Calculations on an added Cu atom in CTi (Fm-3m, #225) (having replaced one C by kick-out, that C pushed off its site) with DFT-r2SCAN yield a Bader charge of Cu of -0.49 e, a magnetic moment of Cu of 0 μB, a relaxation volume of 16.4 Å³, a shortest Cu-C distance of 1.99 Å and a shortest Cu-Ti distance of 2.36 Å.
With DFT-r2SCAN, we obtain for Cu substituting for N (Cu_N) in N3Ta4 (I4/mmm, #139) (rocksalt superstructure with ordered vacancies, minimum over the inequivalent sites) a Bader charge of Cu of -1.33 e, a magnetic moment of Cu of 0 μB, a relaxation volume of 10.6 Å³ and a shortest Cu-Ta distance of 2.37 Å.
Calculations on a surface Cu atom (bonded to 8 Cu, and to C of the adsorbate; 0.1 Å above the adsorbate-free surface's top heavy atom; one of 2 alike) beside the adsorbed product of the step AlMe3 → AlMe2* + Me* on bare Cu(100) (coverage 0.99 per nm²) with r2SCAN on r2SCAN+rVV10 geometries (remark: the product may have lower forms) yield a Bader charge of Cu (ground state) of 0.16 e, a Bader charge of Cu (with the core hole, counting its charge) of 0.65 e and a range of the initial-state Cu 2p3/2 shifts over the like atoms (highest less lowest) of 0.14 eV.